First-principles data

Compound & Space group & System & experiment & Method & PBEsol mean lattice thermal conductivity κ_L at 300 K [W/m-K] \\
\hline
alpha-Ga₂O₃ & R3̄c, No. 167 & temperature: 300 & Ga2O3 (β, C2/m): thermal conductivity = 0.2 W/(cm K), or 20 W/(m K) & Boltzmann equation in PBEsol & 14.67 \\
3R-CuRhO₂ & - & temperature: 300 & - & Boltzmann equation in PBEsol & 63.29 \\